r2SCAN+D3(BJ)-ATM gives elpasolite K2LiAlH6 (remark: without LO-TO splitting) a top zone-centre optical mode of 1538 cm⁻¹.

DFT-PBEsol predicts that chalcopyrite CuGaTe2 (under uniaxial strain of -3% in the [110] direction) (remark: without LO-TO splitting) has a top zone-centre optical mode of 211 cm⁻¹.

SevenNet-l3i5 (machine-learned potential) gives K2SnTeO6 (space group R3) (remark: without LO-TO splitting) a top zone-centre optical mode of 635 cm⁻¹.

DFT-HSE06 gives Ru2Al3 (space group I4/mmm) (applied [100]–[001] shear of +3.38%) (remark: without LO-TO splitting) a top zone-centre optical mode of 423 cm⁻¹.

DFT-r2SCAN gives Ca2AlNbO6 (space group I4/m) (fixed Sr2AlNbO6 cell) (remark: without LO-TO splitting) a top zone-centre optical mode of 803 cm⁻¹.

DFT-r2SCAN gives VSe (space group P63/mmc) (-1.6% equibiaxial strain in (0001)) (remark: not the ground state; without LO-TO splitting) a top zone-centre optical mode of 253 cm⁻¹.

SevenNet-0 (machine-learned potential) gives Sr3ZnO (space group Pm-3m) (remark: without LO-TO splitting) a top zone-centre optical mode of 195 cm⁻¹.

PET-OMAD-S (machine-learned potential) gives Pb6S5 (space group C2/m) (+2% biaxial strain in the (001) plane, other dimensions held) (remark: without LO-TO splitting) a top zone-centre optical mode of 210 cm⁻¹.